Computed values

According to r2SCAN, Be_Ga–H_i in ZB GaAs (in the q = 0 charge state) (remark: such values missed their lab check; one k-point can split like atoms by about 0.3 eV) has an initial-state As 3d binding-energy shift from the perfect crystal (one atom 2.4 Å from the defect's centre) of 0.52 eV and an initial-state As 3d binding-energy shift from the perfect crystal (mean over 3 atoms 2.5 Å from the defect's centre) of -0.21 eV.